Calculated properties

Compound & Space group & Case & Functional & Result \\
\hline
MgZn2O3 & I-4m2 & +2.4% biaxial strain in the (001) plane & revPBE & strain-induced change in total energy 4.372 meV atom⁻¹; ⟨σ∥⟩ (tension positive) 2.212 GPa \\
O5V2 & - & two-dimensional crystal, uniaxially strained by +2.4% along a shortest lattice vector & DFT-PBE & strain-induced change in total energy 3.048 meV atom⁻¹; in-plane uniaxial stress (+ tensile, − compressive) 1.462 N/m \\
cubic LaAlO3 & Pm-3m & +2% biaxial strain in the (001) plane & PET-MAD-S 1.6 (machine-learned potential) & strain-induced change in total energy 9.656 meV atom⁻¹; ⟨σ∥⟩ (tension positive) 6.892 GPa \\
Al4PAs3 & P-43m & -2% uniaxial strain along [001] & DFT-r2SCAN & strain-induced change in total energy 2.306 meV atom⁻¹; applied uniaxial stress (σ > 0 for tension) -1.596 GPa \\
Rb2Se3 & Cmc2_1 & ε_[010] = -2.25%, uniaxial & DFT-PBEsol & strain-induced change in total energy 1.171 meV atom⁻¹; applied uniaxial stress (σ > 0 for tension) -0.504 GPa \\
CaCuP & P6_3/mmc & (0001)-plane biaxial strain: +1% & SevenNet-0 (machine-learned potential) & strain-induced change in total energy 2.062 meV atom⁻¹; ⟨σ∥⟩ (tension positive) 1.747 GPa \\
GeN6Si2Zn3 & P31m & uniaxial [11-20] strain of +1.6%, laterally clamped & PET-OMat-S (machine-learned potential) & strain-induced change in total energy 2.406 meV atom⁻¹; applied uniaxial stress (σ > 0 for tension) 4.288 GPa \\
B2 TiCo & Pm-3m & -0.75% uniaxial strain along [111] & PET-OMat-S (machine-learned potential) & strain-induced change in total energy 0.427 meV atom⁻¹; applied uniaxial stress (σ > 0 for tension) -1.357 GPa \\
rock-salt NSc & - & (001)-plane biaxial strain: +3% & DFT-PBE & strain-induced change in total energy 24.66 meV atom⁻¹; ⟨σ∥⟩ (tension positive) 10.75 GPa \\
Bi2FeO6Sc & R3 & ε_biax = +2% in the (0001) plane, all other strains zero & SevenNet-0 (machine-learned potential) & strain-induced change in total energy 8.123 meV atom⁻¹; ⟨σ∥⟩ (tension positive) 4.638 GPa \\
Cu2S4SnZn & I-4 & (001)-plane biaxial strain: -1.6% & MACE-MPA-0 (machine-learned potential) & strain-induced change in total energy 2.123 meV atom⁻¹; ⟨σ∥⟩ (tension positive) -1.063 GPa \\
K2PdCl4 & P4/mmm & +2.4% biaxial strain in the (100) plane & DFT-PBEsol & strain-induced change in total energy 2.659 meV atom⁻¹; ⟨σ∥⟩ (tension positive) 0.689 GPa \\
alpha-quartz O2Si & P3_221 & (0001)-plane biaxial strain: +1.6% & non-SCC DFTB (tight binding) & strain-induced change in total energy 1.445 meV atom⁻¹; ⟨σ∥⟩ (tension positive) 1.139 GPa \\
NiS5Ta2 & Cmcm & (010)-plane biaxial strain: +0.5% & DFT (LDA) & strain-induced change in total energy 0.569 meV atom⁻¹; ⟨σ∥⟩ (tension positive) 1.015 GPa \\
LaO8ScTa2 & Cm & ε_[100] = +1%, uniaxial & DFT-PBEsol & strain-induced change in total energy 0.314 meV atom⁻¹; applied uniaxial stress (σ > 0 for tension) 1.053 GPa \\
neighborite (F3MgNa) & - & uniaxial [100] strain of +4.5%, laterally clamped & SevenNet-l3i5 (machine-learned potential) & strain-induced change in total energy 8.699 meV atom⁻¹; applied uniaxial stress (σ > 0 for tension) 5.111 GPa \\